Computed values

Nb2Ta6Ti (0001) surface [P-3m1], 17.0 Å thin film / GGA-PBEsol / density of states within about 0.2 eV of the Fermi level 1.503 states/eV per atom
mu-Co7Ta6 (10-11) surface, 12.3 Å thin film / HSE / density of states within about 0.2 eV of the Fermi level 0.581 states/eV per atom